| formula | space group | case | functional | result |
|---|---|---|---|---|
| ZnMnTe2 | Pmmm | +1.5% biaxial strain in the (010) plane | PBE | average DOS within approximately ±0.4 eV of the Fermi level 0.286 states/eV per atom; maximum local spin moment 4.029 μB |
| LiInO2 | I41/amd | +1.2% biaxial strain in the (100) plane | HSE06@PBE | calculated Eg (direct) 3.969 eV |